Computed values

CaLaCuSe2Te (Cmcm) by vdW-DF3-opt1 -> calculated largest energy gap near the Fermi level 0.888 eV, calculated energy gap between occupied and unoccupied states 0.888 eV
FeCl4 (Cmmm), neutral Fe interstitial, 30-atom cell, Cl-rich by MACE-MPA-0 (machine-learned potential) (remark: doubtful: it includes the strain energy of another functional's geometry) -> defect formation enthalpy ΔH<sub>f</sub> -0.02 eV